Simulation summary

Within r2SCAN+rVV10, the band of the Hf-O stretch of OH bonded to Hf (one mode per cell) at the reacting site after the step Hf-O-H* + AlMe3 → Hf-O-AlMe2* + CH4 (earlier: HfCl4 binds at O-H and loses Cl as HCl, then H2O replaces the grafted group's Cl with OH, releasing HCl (three times)) on (101) surface of α-cristobalite SiO2 with 4.9 Q³ silanols/nm² (1.6 nm² supercell) (remark: such values missed their lab check in r2SCAN+rVV10; the product may have lower forms; less sure, as it couples to atoms that were held) is found to have a harmonic wavenumber of 617 cm-1.